With a photodiode's simulation (drift-diffusion from r²SCAN and HSE06, with an input set by hand), we obtain for Ba3B2N4 (barium nitridoborate) (space group P2_12_12_1) (wavelength: 355, thickness: 2000, diameter: 50, bias: 3, gap: HSE06, bands: semilocal, hole mobility: 3) (remark: with an input set by hand) a photodiode quantum efficiency (QE) at 355 nm of 0.00 % and a bandwidth × quantum efficiency of 0.00 GHz.